{"compound": "Ti₄C₃N", "space_group": "Pm-3m, no. 221", "method": "DFT-r2SCAN", "DOS near EF (about ±0.2 eV) [states/eV per atom]": 0.201}
{"compound": "TaCoW₂", "space_group": "F-43m, no. 216", "system": "biaxially strained by +3% in the (001) plane", "method": "DFT-PBEsol", "remark": "not the ground state", "atomic volume [Å³ per atom]": 15.4}
{"compound": "antiperovskite Ca3PbO", "space_group": "Pm-3m", "method": "DFT-r2SCAN", "ΔEf [eV atom⁻¹]": -1.78}
{"compound": "hafnium titanate", "space_group": "Pc, no. 7", "system": "in the unit cell of HfZrO₄", "method": "LDA+U", "directionally averaged hole effective mass (harmonic mean) [mₑ]": 2.030}
{"compound": "hcp silver", "system": "(0001) biaxial strain, ε∥ = -3.6%, ε⊥ = 0", "method": "PBE+D3(BJ)", "remark": "doubtful", "energy difference ΔE with respect to the unstrained lattice [meV atom⁻¹]": 41.36}
{"compound": "ZrGeSi2O8", "space_group": "P3", "system": "at 8 GPa", "method": "DFT-r2SCAN", "atomic volume [Å³ per atom]": 15.6}
{"compound": "LiInSnSb2", "space_group": "P-4m2", "method": "WC", "DOS near EF (about ±0.2 eV) [states/eV per atom]": 0.526}
{"compound": "ZrMoCS", "space_group": "P6₃mc, no. 186", "system": "P3m1 ordered phase, 100% dissimilar pairs", "method": "DFT-PBEsol", "atomic volume [Å³ per atom]": 13.7}